Computed values

Crystal & Symmetry & Functional & Result & measured \\
\hline
Sr$_3$Pt$_3$Sn & Cmcm, No. 63 & r2SCAN & interband contribution to ε$_2$ at 0.5 eV 69; interband contribution to ε$_2$ at 0.75 eV 31; interband contribution to ε$_2$ at 1 eV 25; interband contribution to ε$_2$ at 1.25 eV 16; interband contribution to ε$_2$ at 1.5 eV 14; interband contribution to ε$_2$ at 2 eV 12 & - \\
Ba$_3$CdTe$_2$O$_9$ & P$\bar{3}$m1, No. 164 & r2SCAN & enthalpy of formation -2.06 eV per atom & - \\
V$_4$Mn$_2$Fe$_3$ & P$\bar{3}$m1, No. 164 & r2SCAN & average interband ε₂ between 800 and 2500 nm 47 & - \\
C$_{14}$H$_{16}$N$_2$OS & P2$_1$, No. 4 & r²SCAN+rVV10 & V$_{zz}$(O) 20.1 ×10²¹ V/m²; EFG asymmetry parameter η at the O site 0.89; unsigned quadrupole coupling constant (QCC) of O 12.4 MHz; highest NQR transition frequency for O 3.35 MHz; V$_{zz}$(S) 15.1 ×10²¹ V/m²; EFG asymmetry parameter η at the S site 0.41 & - \\
La3Pd & Cmcm & r2SCAN & magnetization 0.009 T; Fermi-level spin polarization 6 % & - \\
GaNbF6 & R-3 & HSE06 & calculated E$_g$ (direct) 4.26 eV; calculated band gap with SOC 4.24 eV & - \\
AlSb & P4$_2$/mnm, No. 136 & r²SCAN+rVV10 & dE_g/dP 15.0 meV/GPa; calculated V(dE_g/dV) -0.77 eV; calculated V(∂E$_g$^dir/∂V) 1.92 eV; bulk modulus under hydrostatic loading 51.5 GPa & AlSb (4-coordinated, F-43m): bulk modulus = 57.3 GPa; AlSb (F-43m): pressure slope of the gap = -16 meV/GPa \\
ScCu$_2$Al$_2$ & I4/mmm, No. 139 & r2SCAN & Sc 3d PDOS per atom integrated over occupied states 1.8; Sc 3d-band center vs. E$_F$ (occupied states) -1.61 eV; Cu 3d PDOS per atom integrated over occupied states 9.7; Cu 3d-band center vs. E$_F$ (occupied states) -3.71 eV; Al 3p PDOS per atom integrated over occupied states 2.7; Al 3p-band center vs. E$_F$ (occupied states) -2.97 eV & - \\
Rb$_2$MgH$_3$F & Immm, No. 71 & r2SCAN & cell volume per atom 17.2 Å3/atom & - \\
NaTm(SO4)2 & P21/m & r²SCAN shifted to the HSE06 gap & refractive index along the b axis at 589 nm 1.61; refractive index n at 32° from [100] (λ = 589 nm) 1.62; principal refractive index at 589 nm (axis inclined 39° to c) 1.67 & - \\
Ac2MgRhO6 & P21/c & HSE06 & calculated E$_g$ (direct) 1.51 eV & - \\
Rb$_3$Ce$_2$MgSe$_6$ & C2/m, No. 12 & r²SCAN+rVV10 & N(E$_F$) 0.91 per eV per atom & - \\